Computed values

| compound | system | method | remark | result |
|---|---|---|---|---|
| amorphous In-Zn oxide (In:Zn = 2:1) | O atom (neighbours Zn at 1.97 Å (which has 4 O), In at 2.11 Å (4 O), In at 2.17 Å (6 O); 2.33 Å from the defect) at an O vacancy (charge +2; the missing O was bonded to 3 In and 1 Zn; nearest metals In at 2.1 Å, In at 2.2 Å, Zn at 2.3 Å, In at 2.7 Å and Zn at 3.2 Å), 1 eV broadening, energy scale calibrated to ZnO's measured peak | r2SCAN with a full core hole | such values missed their lab check; a learned potential made the glass; includes a lasting rearrangement of the glass | oxygen K-edge photoabsorption onset (defined by σ reaching 0.25 Mb) 531.01 eV; E_centroid (O K-edge XAS, 528–548 eV) 537.94 eV; O K-edge NEXAFS peak position (1st of 5) 532.6 eV; energy of the 2nd of 5 maxima in the oxygen K-edge X-ray absorption spectrum 536.1 eV; O K-edge XANES peak position (peak 3 of 5) 537.7 eV; O K-edge XANES peak energy (peak 4 of 5) 540.1 eV |
| amorphous 1:4:1 indium-gallium-zinc oxide | O atom (neighbours Ga at 1.85 Å (which has 4 O), Ga at 1.87 Å (4 O), Ga at 1.91 Å (5 O); 2.41 Å from the defect) at an O vacancy (charge +2; the missing O was bonded to 1 In and 3 Ga; nearest metals Ga at 2.1 Å, Ga at 2.2 Å, Ga at 2.3 Å, In at 2.5 Å and Ga at 3.1 Å), broadening = 1 eV, energy calibrated to expt. ZnO peak | r2SCAN with a full core hole | such values missed their lab check; a learned potential made the glass; includes a lasting rearrangement of the glass | oxygen K-edge photoabsorption onset (defined by σ reaching 0.25 Mb) 532.85 eV; E_centroid (O K-edge XAS, 528–548 eV) 538.94 eV; O K-edge NEXAFS peak position (1st of 2) 535.0 eV; energy of the 2nd of 2 maxima in the oxygen K-edge X-ray absorption spectrum 538.1 eV |